Simulation summary

Calculations on CsTl2ZrBr8 (cesium thallium zirconium bromide) in P2/m with r2SCAN+rVV10 yield a main component Vzz of the EFG tensor at Cs of 1.83 ×10²¹ V/m², a quadrupole asymmetry parameter for cesium of 0.86, an abs(CQ) for Cs of 0.152 MHz, a highest-frequency Cs NQR line of 0.030 MHz, a main component Vzz of the EFG tensor at Tl of -9.19 ×10²¹ V/m² and a quadrupole asymmetry parameter for thallium of 0.52.

With DFT (r2SCAN), we obtain for BaCuAlP2 (barium copper aluminum phosphide) in Cmme a main component Vzz of the EFG tensor at Ba of -1.81 ×10²¹ V/m², a quadrupole asymmetry parameter for barium of 0.46, an abs(CQ) for Ba of 10.3 MHz, a highest-frequency Ba NQR line of 5.33 MHz, a main component Vzz of the EFG tensor at Cu of -11.2 ×10²¹ V/m² and a quadrupole asymmetry parameter for copper of 0.49.

With DFT (r2SCAN), we obtain for Y3Mg3PtCuAu in P-6 a main component Vzz of the EFG tensor at Cu of 0.79 ×10²¹ V/m², a quadrupole asymmetry parameter for copper of 0.00, an abs(CQ) for Cu of 4.23 MHz and a highest-frequency Cu NQR line of 2.11 MHz.

With r2SCAN+rVV10, we obtain for Sc2IBr2 in C2/m a main component Vzz of the EFG tensor at I of 14.2 ×10²¹ V/m², a quadrupole asymmetry parameter for iodine of 0.05, an abs(CQ) for I of 236 MHz and a highest-frequency I NQR line of 70.8 MHz.

With DFT (r2SCAN), we obtain for Sc6Ge2SiSe3 in C2/m a main component Vzz of the EFG tensor at Ge of -1.63 ×10²¹ V/m², a quadrupole asymmetry parameter for germanium of 0.28, an abs(CQ) for Ge of 7.73 MHz, a highest-frequency Ge NQR line of 1.28 MHz, a main component Vzz of the EFG tensor at Si of -0.60 ×10²¹ V/m² and a quadrupole asymmetry parameter for silicon of 0.29.

Calculations on Ba6NiPt2 intermetallic in C2/m with r2SCAN+rVV10 yield a main component Vzz of the EFG tensor at Ni of 0.36 ×10²¹ V/m², a quadrupole asymmetry parameter for nickel of 0.87, an abs(CQ) for Ni of 1.41 MHz and a highest-frequency Ni NQR line of 0.788 MHz.

Calculations on Sr2Sn3Bi3 in P-62m with r2SCAN+rVV10 yield a main component Vzz of the EFG tensor at Sr of 0.21 ×10²¹ V/m², a quadrupole asymmetry parameter for strontium of 0.00, an abs(CQ) for Sr of 1.52 MHz, a highest-frequency Sr NQR line of 0.254 MHz, a main component Vzz of the EFG tensor at Sn of -10.3 ×10²¹ V/m² and a quadrupole asymmetry parameter for tin of 0.34.

With DFT (r2SCAN), we obtain for SrAu3Ga4 intermetallic in P4/mmm a main component Vzz of the EFG tensor at Sr of 4.94 ×10²¹ V/m², a quadrupole asymmetry parameter for strontium of 0.00, an abs(CQ) for Sr of 36.5 MHz, a highest-frequency Sr NQR line of 6.08 MHz, a main component Vzz of the EFG tensor at Ga of -2.27 ×10²¹ V/m² and a quadrupole asymmetry parameter for gallium of 0.73.

With r2SCAN+rVV10, we obtain for C14H14MnN10 in P2_1/c a main component Vzz of the EFG tensor at Mn of 1.36 ×10²¹ V/m², a quadrupole asymmetry parameter for manganese of 0.60, an abs(CQ) for Mn of 10.9 MHz and a highest-frequency Mn NQR line of 3.07 MHz.

Calculations on zinc antimonate (ZnSb2O6) in P-31m with DFT (r2SCAN) yield a main component Vzz of the EFG tensor at Zn of 0.22 ×10²¹ V/m², a quadrupole asymmetry parameter for zinc of 0.00, an abs(CQ) for Zn of 0.636 MHz, a highest-frequency Zn NQR line of 0.191 MHz, a main component Vzz of the EFG tensor at Sb of 6.28 ×10²¹ V/m² and a quadrupole asymmetry parameter for antimony of 0.00.

With DFT (r2SCAN), we obtain for TlLuSiS4 in P2_12_12_1 a main component Vzz of the EFG tensor at Si of -1.03 ×10²¹ V/m² and a quadrupole asymmetry parameter for silicon of 0.68.

Calculations on BaFe2AsP in I4mm with DFT (r2SCAN) yield a main component Vzz of the EFG tensor at Ba of -7.07 ×10²¹ V/m², a quadrupole asymmetry parameter for barium of 0.21, an abs(CQ) for Ba of 40.3 MHz, a highest-frequency Ba NQR line of 20.3 MHz, a main component Vzz of the EFG tensor at Fe of -2.65 ×10²¹ V/m² and a quadrupole asymmetry parameter for iron of 0.91.